Computed values

free pair of neutral yttrium and antimony atoms, zero of energy at infinitely separated atoms, lowest electronic state obtained; scalar-relativistic PBE0 (remark: not checked against measurements); interaction energy (0.7 Å apart) 994.5 eV; interaction energy (0.8 Å apart) 596.7 eV; interaction energy (0.9 Å apart) 371.9 eV; interaction energy (1 Å apart) 242.1 eV; interaction energy (1.1 Å apart) 162.6 eV; interaction energy (1.2 Å apart) 111.0 eV